DFT results

pyrochlore cadmium pyroantimonate / r2SCAN / bulk modulus K: 178 GPa
NiWO4 (P2/c), temperature: 300 / HSE06 / relative contribution of four-phonon processes to the scattering of heat-carrying modes at 300 K, from the Boltzmann transport equation with HSE06: 3.8 % / phonon mean-free-path at a normalised accumulated thermal conductivity of 0.5 at 300 K (Peierls–Boltzmann equation, HSE06): 30.4 nm
MgAg3Sn (Cmcm) / r2SCAN / E_f: -0.06 eV per atom
AgCd2InS4 (Cm) / r²SCAN+rVV10 / density: 4.85 g/cc / energy relative to competing phases: 27 meV/atom / cohesion energy: 3.24 eV per atom
ZrTa5C6 (C2/m) / r2SCAN / bulk resistivity at room temperature: 22.0 μΩ cm
I-copper tungsten sulfide, (0 0 1) facet / r²SCAN+D4 / ionisation energy: 5.88 eV
Dy2Ge2O7 (C2/m) / HSE06 / optical dielectric constant: 3.14 / minimum optical phonon frequency at q = 0: 65 cm^-1 / highest Γ-point phonon frequency including LO–TO splitting: 1016 cm^-1
Ca5In2Sb6 (Pbam), (1 2 0) facet / r²SCAN+rVV10 / surface energy σ: 0.80 J m-2
Ba2YInSe5 (Cmc2_1) / r2SCAN / optical dielectric constant: 6.10
Hf5N4 (R-3m) / Eliashberg theory (on r²SCAN's linear response, with PBEsol's spin-orbit correction) / Sommerfeld constant from r2SCAN with any spin-orbit coupling correction included: 19.91 mJ/(mol K²) / anisotropic Migdal–Eliashberg critical temperature T_c (r²SCAN, SOC-corrected where applicable): 10.9 K / EPC constant λ: 0.97 / T_c (isotropic Migdal–Eliashberg): 10.4 K / r2SCAN pairing gap variation over the Fermi surface, with spin-orbit correction if any: 33 % / clean-limit London penetration depth (r2SCAN, with any spin-orbit correction): 81 nm
TiCoNi2 (Amm2) / r2SCAN / volume per atom: 11.4 A^3/atom
CuInF6 (R-3) / Boltzmann equation in the hybrid HSE06 / relative coherence contribution to the lattice thermal conductivity at 300 K (BTE, HSE06): 5.01 % / mean relative phonon linewidth at 300 K (HSE06): 2.9 %
orthorhombic Ag2SO4 (Fddd) / r²SCAN+rVV10 / density: 5.53 g/cc / energy relative to competing phases: -33 meV/atom / cohesion energy: 3.99 eV per atom [experiment: density 5.45 g/cm³ (orthorhombic, 302.4 K)]
CaCo2As2 (I4/mmm) / r2SCAN / volume per atom: 16.2 A^3/atom
Cd2Ge2AsP3 (C2) / HSE06 / volume per atom: 23.1 A^3/atom
ScTi2Al5 (I4/mmm) / r2SCAN / volume per atom: 16.6 A^3/atom
MgZnSeS (P3m1) / HSE06 / κ_L along the highest-κ_L direction (BTE, HSE06, 300 K): 18.30 W/(m·K)
BaMg2P2 (P-3m1) / r²SCAN+rVV10 / magnetization M: 0.00 μB/atom
AgBiOTe (P4/nmm), (201) surface / r2SCAN / surface energy σ: 0.37 J m-2
CuGeAsTe (Pca2_1) / r²SCAN+rVV10, Reuss's bound at 300 K / K_R (300 K, r2SCAN+rVV10): 62.8 GPa
tetragonal bismuth(III) oxyiodide (P4/nmm) / Boltzmann equation in r²SCAN+rVV10 / wave-like tunneling fraction of the lattice thermal conductivity at 300 K from r2SCAN with van der Waals corrections: 4.16 % / r2SCAN+rVV10 anisotropy ratio (max/min) of the lattice thermal conductivity at 300 K: 6.46 / κ_lat along the lowest-conductivity axis (T = 300 K, r2SCAN+rVV10): 0.57 W/(m·K) / mean phonon Γ/ω (r2SCAN+vdW, 300 K): 4.14 % / average lattice thermal conductivity at 300 K (r2SCAN, dispersion-corrected for layered and chain structures): 2.65 W/(m·K)
Bi4ZnO9 (P2/c) / r2SCAN / density: 8.61 g/cc / energy relative to competing phases: 64 meV/atom / cohesion energy: 3.70 eV per atom
Co13Ir2 (P-1) / r2SCAN / density: 11.10 g/cc / energy relative to competing phases: 21 meV/atom / cohesion energy: 5.03 eV per atom / electronic DOS g(E_F): 0.71 per eV per atom
Mo2BeB (Amm2), (010) surface / r2SCAN / surface energy σ: 3.77 J m-2
CaOs2Al10 (Cmcm), (0 0 1) facet / r2SCAN / surface energy σ: 1.36 J m-2
Y4P3Se (I4/mmm) / r2SCAN / bulk modulus K: 90 GPa
Ca3Al3N5 (P-1) / r²SCAN+rVV10 / density: 3.13 g/cc / energy relative to competing phases: -4 meV/atom / cohesion energy: 5.25 eV per atom
Zn4B6O13 (I-43m) / r2SCAN / density: 4.26 g/cc / energy relative to competing phases: -32 meV/atom / cohesion energy: 5.74 eV per atom
Ga2SbP (P-4m2) / HSE06 / computed energy band gap: 0.82 eV
Ba4Hf3O10 (I4/mmm) / r2SCAN / κ_L along the highest-κ direction at 300 K (r2SCAN, BTE): 5.36 W/(m·K)
Li2MnSnSe4 (Pc) / derived from displacements and Berry phases for the dielectric response (r²SCAN) / mean wavenumber of the polar vibrational modes: 196 cm^-1
CaLaCu4 (Imm2) / r2SCAN / computed energy band gap: 0.00 eV